Q: What does LAK give for Sr2AlSbO6 (Fm-3m, no. 225) (ε = +2.25% along [110], all other strain components zero)?
A: The hole mass (harmonic mean over directions) is 1.016 m_e, the energy relative to the unstrained cell is 5.804 meV/atom and the uniaxial stress, positive in tension is 7.275 GPa.

Task: estimate the PBE+D4 result for Ga3AlPAs3 (R3m, no. 160).
Answer: hole mass (harmonic mean over directions) 0.139 m_e

Q: What does PBEsol give for Pb3Sn2TiO9 (Pm) (+1.6% biaxial strain in the (001) plane, other dimensions held) (remark: doubtful)?
A: The hole mass (harmonic mean over directions) is 0.927 m_e.

Task: estimate the r2SCAN+rVV10 result for boron nitride (BN) (P-6m2, no. 187) (under biaxial strain of +2% in the (0001) plane, other dimensions fixed) (remark: doubtful).
Answer: hole mass (harmonic mean over directions) 0.958 m_e

Task: estimate the r²SCAN result for MgCdZn2O4 (Amm2, no. 38) (ε = +1.6% along [010], all other strain components zero).
Answer: hole mass (harmonic mean over directions) 0.666 m_e

Task: estimate the GLLB-SC result for a two-dimensional structure of Mo2SSe3 (ε_biax = +1.6% in plane) (remark: doubtful).
Answer: hole mass (harmonic mean over directions) 2.457 m_e

Q: What does PBE give for KSbSe2 (P2/c, no. 13)?
A: The hole mass (harmonic mean over directions) is 1.406 m_e.

Q: What does mBJ give for Pb3CdSSe3 (R3m)?
A: The hole mass (harmonic mean over directions) is 0.287 m_e.

Q: What does LDA give for ScCu3Se3 (R-3, no. 148) (+3% equibiaxial strain in (0001))?
A: The hole mass (harmonic mean over directions) is 0.258 m_e.

Q: What does PBEsol give for CdZnGa4O8 (F-43m, no. 216) (remark: doubtful)?
A: The hole mass (harmonic mean over directions) is 2.052 m_e.

Q: What does SCAN give for WMoTe4 (P-6m2, no. 187)?
A: The hole mass (harmonic mean over directions) is 0.499 m_e.

Task: estimate the PBEsol result for CsKMgSe2 (P-4m2, no. 115) (remark: doubtful).
Answer: hole mass (harmonic mean over directions) 1.359 m_e

Q: What does r²SCAN give for 6H-carborundum (P63mc, no. 186) (+1% equibiaxial strain in (0001))?
A: The hole mass (harmonic mean over directions) is 0.567 m_e.
Experiment gives unstrained SiC (6H, P63mc) a hole mass of 1 m_e (single overall value).

Task: estimate the PBEsol result for Ga4Al4P3As5 (Pm, no. 6) (under uniaxial strain of +1.6% in the [010] direction).
Answer: hole mass (harmonic mean over directions) 0.230 m_e, energy relative to the unstrained cell 1.984 meV/atom and uniaxial stress, positive in tension 1.811 GPa

Q: What does rVV10 give for B6N5Sb (R32, no. 155)?
A: The hole mass (harmonic mean over directions) is 0.334 m_e.

Task: estimate the LDA result for GaAl2N3 (C222, no. 21) (external pressure of 5 GPa).
Answer: hole mass (harmonic mean over directions) 0.625 m_e

Task: estimate the PW91 result for wurtzite-derived magnesium germanium nitride.
Answer: hole mass (harmonic mean over directions) 0.569 m_e

Task: estimate the PBEsol result for GaIn3O6 (Pm) (+3% uniaxial strain along [100], other dimensions held) (remark: doubtful).
Answer: hole mass (harmonic mean over directions) 1.941 m_e

Task: estimate the PBE result for TiWO5 (Pmn21).
Answer: hole mass (harmonic mean over directions) 2.325 m_e

Q: What does r²SCAN give for MgHf2O5 (Cmcm, no. 63) (remark: doubtful)?
A: The hole mass (harmonic mean over directions) is 1.039 m_e.

Task: estimate the PBE result for antifluorite diberyllium carbide.
Answer: hole mass (harmonic mean over directions) 0.299 m_e

Task: estimate the PBE result for K2PtC2 (P-3m1, no. 164) (remark: doubtful).
Answer: hole mass (harmonic mean over directions) 0.490 m_e

Task: estimate the PBE result for Pb2ZrHfO6 (I4mm).
Answer: hole mass (harmonic mean over directions) 0.545 m_e

Q: What does r2SCAN+rVV10 give for Pb2SnTiO6 (Amm2, no. 38) (remark: doubtful)?
A: The hole mass (harmonic mean over directions) is 0.719 m_e.

Q: What does PBE give for KAsO2 (R-3m)?
A: The hole mass (harmonic mean over directions) is 2.207 m_e.

Task: estimate the PBE+D3(BJ) result for Ga2TeSe (P3m1, no. 156) (-0.8% equibiaxial strain in (0001)).
Answer: hole mass (harmonic mean over directions) 0.149 m_e, energy relative to the unstrained cell 1.184 meV/atom and mean in-plane stress, positive in tension -0.785 GPa

Q: What does revPBE give for InGa2P2As (Imm2, no. 44)?
A: The hole mass (harmonic mean over directions) is 0.090 m_e.

Task: estimate the PBE result for Cd2HgZn3S6 (P3m1).
Answer: hole mass (harmonic mean over directions) 0.381 m_e

Task: estimate the PBEsol result for tripotassium hexafluorogallate (K3GaF6) (Fm-3m, no. 225) (remark: doubtful).
Answer: hole mass (harmonic mean over directions) 5.314 m_e

Task: estimate the LDA result for ScGe2SbTe5 (P3m1, no. 156) (under biaxial strain of +1.5% in the (0001) plane, other dimensions fixed).
Answer: hole mass (harmonic mean over directions) 0.178 m_e

Task: estimate the revPBE result for BaCaTiSnO6 (I-4, no. 82) (remark: doubtful).
Answer: hole mass (harmonic mean over directions) 1.532 m_e

Q: What does r²SCAN give for InGa4P5 (I-4, no. 82)?
A: The hole mass (harmonic mean over directions) is 0.216 m_e.